First-principles data

Cu (Fm-3m, no. 225), periodically ordered alloy containing 1 Pb_Cu per 16 Cu lattice sites, Cu15Pb (neutral, Im-3m), loaded in tension along [110] with the transverse and shear stresses relaxed; DFT-PBEsol; true axial stress σ_t under 10% tensile strain: 2.90 GPa